Calculated properties

tetragonal Bi5PtSr8 [I-4] | r²SCAN+rVV10 | total magnetic moment per atom 0.00 μB per atom